ωB97M-V//r2SCAN+rVV10 predicts that the reaction [C6H4N3]* + Ru(tmm)(CO)3 → [C6H4N3]Ru(tmm)(CO)2* + CO (Ru(tmm)(CO)3 = tricarbonyl(trimethylenemethane)ruthenium) at a full inhibitor layer of benzotriazole (bound by benzotriazole + NH2* → C6H4N3* + NH3; 3.4 per nm²) on amorphous Si3N4 with 4.3 NH2 and 4.3 NH per nm² (1.16 nm² cell) (remark: not checked against measurements; from a constrained structure, not a true saddle; its edge-sharing tetrahedra may be unusually reactive; one patch of a glass that a learned potential made; the slab has a lower form) has a saddle-point energy relative to the isolated reactants of 3.15 eV and a barrier height measured from the adsorbed state of 3.84 eV.
RPBE//r2SCAN+rVV10 gives the reaction Ru(dmpd)2 → C14H21Ru* + H* (by C-H scission; Ru(dmpd)2 = bis(2,4-dimethylpentadienyl)ruthenium) on bare Ru(0001) (1.01 nm² cell) (remark: r2SCAN+rVV10 missed its lab check on barriers; crowded by its periodic images) a saddle-point energy relative to the isolated reactants of 0.56 eV.
rev-vdW-DF2//r2SCAN+rVV10 predicts that the reaction MoCl5 → MoCl4* + Cl* at a full inhibitor layer of methanesulfonic acid (bound by MeSO3H → CH3SO3* + ½ H2; 6.1 per nm²), less one molecule per cell, on W (110), bare (1.48 nm² periodic slab model) (remark: not checked against measurements; from a constrained structure, not a true saddle; the inhibitors move aside, over an unknown barrier) has a saddle-point energy relative to the isolated reactants of 0.53 eV, a barrier height measured from the adsorbed state of 2.41 eV and a ΔETS, inhibited minus uninhibited surface, each at its best site of 6.67 eV.
ωB97M-V//r2SCAN+rVV10 gives the reaction MoOF3* + H2 → MoHF3(OH)* on methylated a-SiO2 (SiOCH model, 2.8 Si-CH3/nm², 1.4 OH/nm²) after the reaction O-H* + MoOF4 → O-MoOF3* + HF (1.45 nm² periodic slab model) (remark: not checked against measurements; one patch of a glass that a learned potential made; the reference surface relaxed to a lower form; the slab may have a lower form) a saddle-point energy relative to the isolated reactants of 2.22 eV and a reaction energy to the adsorbed products, relative to the separated reactants of 0.97 eV.
optB88-vdW//r2SCAN+rVV10 gives the reaction Mo(PhEt)2 → C16H19Mo* + H* (by C-H scission; Mo(PhEt)2 = bis(ethylbenzene)molybdenum) at a full inhibitor layer of butanethiol (bound by BuSH → C4H9S* + ½ H2; 5.9 per nm²), less one molecule per cell, on Mo (110), bare (1.54 nm² periodic slab model) (remark: not checked against measurements; a structure isn't fully relaxed; an unconfirmed saddle) a saddle-point energy relative to the isolated reactants of 1.10 eV and a ΔETS, inhibited minus uninhibited surface, each at its best site of 3.96 eV.
rev-vdW-DF2//r2SCAN+rVV10 gives the reaction O-H* + MoCl5 → O-MoCl4* + HCl at a full inhibitor layer of aniline (bound by aniline + OH* → C6H6N* + H2O; 2.7 per nm²), less one molecule per cell, on a-TiO2 (4.1 OH/nm²) (1.46 nm² periodic slab model) (remark: not checked against measurements; from a constrained structure, not a true saddle; its electronic state is in doubt; one patch of a glass that a learned potential made; the products lie above the transition state) a saddle-point energy relative to the isolated reactants of -0.81 eV and a ΔETS, inhibited minus uninhibited surface, each at its best site of -0.10 eV.
ωB97M-V//r2SCAN+rVV10 gives the reaction Mo(CO)6 → Mo(CO)5* + CO at a full inhibitor layer of HCOOH (bound by HCOOH + OH* → CHO2* + H2O; 4.5 per nm²), less one molecule per cell, on a-Al2O3 (7.2 OH/nm²) (1.11 nm² periodic slab model) (remark: not checked against measurements; one patch of a glass that a learned potential made; the slab has a lower form) a saddle-point energy relative to the isolated reactants of 0.58 eV, a barrier height measured from the adsorbed state of 1.32 eV, a reaction energy to the adsorbed products, relative to the separated reactants of 0.47 eV and a reaction energy including product desorption, relative to the separated reactants of 0.65 eV.
HSE06-D3(BJ)//r2SCAN+rVV10 gives the reaction HfCl4 → HfCl3* + Cl* at a full inhibitor layer of butanethiol (bound by BuSH + OH* → C4H9S* + H2O; 3.3 per nm²), less one molecule per cell, on a-HfO2 (6.7 OH/nm²) (1.19 nm² periodic slab model) (remark: not checked against measurements; one patch of a glass that a learned potential made) a saddle-point energy relative to the isolated reactants of -1.22 eV, a barrier height measured from the adsorbed state of 0.71 eV, a ΔETS, inhibited minus uninhibited surface, each at its best site of 1.15 eV and a reaction energy to the adsorbed products, relative to the separated reactants of -1.48 eV.
r2SCAN+rVV10 predicts that the reaction Hf(OtBu)4 → C16H35HfO4* + H* (by C-H scission; Hf(OtBu)4 = tetrakis(tert-butoxo)hafnium) at a full inhibitor layer of butanethiol (bound by BuSH → C4H9S* + ½ H2; 6.1 per nm²) on Cu (111), bare (1.48 nm² periodic slab model) (remark: not checked against measurements; a surface atom is drawn up, over an unknown barrier; from a constrained structure, not a true saddle) has a saddle-point energy relative to the isolated reactants of 3.76 eV, a barrier height measured from the adsorbed state of 4.32 eV and a ΔETS, inhibited minus uninhibited surface, each at its best site of 4.10 eV.
r2SCAN+rVV10 gives the reaction Si-O + NH3 → Si-NH2 + H-O of one molecule with one Si-O bond in glassy Si2N2O (a single typical 1.64 Å bond between the attacked Si (bound to 1 O, 3 N) and the leaving O (bound to 2 Si, bond angle 114°)) (remark: barely checked against measurements; a learned potential made the glass; probably about 0.2 eV too low, to judge by coupled cluster on molecules; the attacked bond doesn't fully break) an ETS (vs. free gas + empty glass) of 2.82 eV.
optB88-vdW//r2SCAN+rVV10 gives the reaction Ru(tmm)(CO)3 → Ru(tmm)(CO)2* + CO* (Ru(tmm)(CO)3 = tricarbonyl(trimethylenemethane)ruthenium) at a full inhibitor layer of pyridine (bound by pyridine → C5H4N* + H*; 3.8 per nm²) on bare C54-TiSi2(001) (1.57 nm² cell) (remark: not checked against measurements; from a constrained structure, not a true saddle; the slab has a lower form; the top may be a constrained point on the way into the layer) a saddle-point energy relative to the isolated reactants of 1.74 eV and a ΔETS, inhibited minus uninhibited surface, each at its best site of 3.93 eV.
PBE0-D3(BJ) on r2SCAN+rVV10 geometries predicts that the reaction Si-CH3 + NH3 → Si-NH2 + CH4 of one molecule with one Si-CH3 bond in methyl-terminated OSG (SiCOH) with Me/Si ≈ 0.67 (Si27C18O45H54 cell) (on average for 3 bonds taken as representative) (remark: barely checked against measurements; the glass is a bond-switching model; probably about 0.2 eV too low, to judge by coupled cluster on molecules) has an ETS (vs. free gas + empty glass) of 2.33 eV and an activation energy Ea from the lowest-energy pre-reaction state at the bond of 2.58 eV.
optB88-vdW//r2SCAN+rVV10 predicts that the reaction [C6H6N]* + Ru(EtCp)2 → EtCp* + [C6H6N]Ru(EtCp)* (Ru(EtCp)2 = bis(ethylcyclopentadienyl)ruthenium) at a full inhibitor layer of aniline (bound by aniline + OH* → C6H6N* + H2O; 2.3 per nm²) on monoclinic ZrO2(-111), hydroxylated (4.5 bridging OH per nm²) (1.33 nm² periodic slab model) (remark: not checked against measurements; from a constrained structure, not a true saddle) has a saddle-point energy relative to the isolated reactants of 0.73 eV and a barrier height measured from the adsorbed state of 1.94 eV.
ωB97M-V//r2SCAN+rVV10 predicts that the reaction O-H* + MoOCl4 → O-MoCl4(OH)* on a-Ta2O5 (4.7 OH/nm²) (1.27 nm² periodic slab model) (remark: r2SCAN+rVV10 missed its lab check on barriers; one patch of a glass that a learned potential made; the slab has a lower form) has a saddle-point energy relative to the isolated reactants of -0.57 eV.
rev-vdW-DF2//r2SCAN+rVV10 gives the reaction [C4H9O3P]H* + HfCl4 → [C4H9O3P]HfCl3* + HCl at a full inhibitor layer of butylphosphonic acid (bound by BuPO3H2 + OH* → PC4H10O3* + H2O; 5.6 per nm²), less one molecule per cell, on Cu2O(100) with 5.6 bridging OH per nm² (a model of copper's native oxide) (1.43 nm² cell) (remark: not checked against measurements; from a constrained structure, not a true saddle; the reference layer relaxed to a lower form) a saddle-point energy relative to the isolated reactants of 1.22 eV and a barrier height measured from the adsorbed state of 1.66 eV.